First-principles data

PBEsol gives TiSiN₂O in Cc (uniaxially strained by +0.5% along [001]) a lattice constant a of 9.534 Å, a lattice constant b of 5.794 Å, a lattice constant c of 5.111 Å, a density of 2.822 g/cm³, a mean distance to the nearest neighbour of 1.710 Å and a shortest distance from Ti to its first shell of neighbours of 1.809 Å.